Calculated properties

We ran r²SCAN on K3GaO3 (space group C2/m) (at 300 K) and found that its median phonon MFP for thermal transport is 7.9 nm, its median heat-carrier speed is 2.5 km s⁻¹ and its median lifetime of heat-carrying phonons is 2.7 ps.